4H-SiC (P63mc), Ta on Si's site, 4H polytype, charge 0, spin 1/2, on the quasi-cubic site of Si, about C1 symmetry, nucleus: Si with 4 C at 1.87 to 1.91 Å, 2.99 Å from the atom with the most spin
functional: r²SCAN on HSE06 geometries
remark: not fully relaxed
integrated spin magnetization in the atom's Voronoi volume: 0.017 electrons

monoclinic HfO2, sulfur-yttrium pair (SO–YHf), charge 0, spin 1/2, on the O site with 3 Hf at a mean 2.08 Å, about C1 symmetry, nucleus: Y with 6 O at 2.16 to 2.32 Å and 1 S at 2.90 Å, part of the defect, 2.9 Å from the atom with the most spin
functional: DD-PBE0 on HSE06 geometries
remark: this charge is never the stable one
integrated spin magnetization in the atom's Voronoi volume: 0.021 electrons

Si, gold-iron pair (Au_{Si}–Fe_{i}), charge -1, spin 2, about Cs symmetry, nucleus: Fe with 9 Si at 2.41 to 2.88 Å and 1 Au at 2.53 Å, part of the defect and with the most spin
functional: HSE06
remark: the ground state is unsure
integrated spin magnetization in the atom's Voronoi volume: 2.996 electrons
spin-up minus spin-down s occupation in the atom's PAW sphere: 0.027 electrons
site-projected net spin of p character (PAW sphere): 0.022 electrons
d-projected spin magnetization within the atom's PAW sphere: 2.892 electrons